formula; space group; functional; mass density [g/cc]; E_coh [eV atom⁻¹]
Ca4As2O; I4/mmm; r2SCAN+rVV10; 3.19; 4.29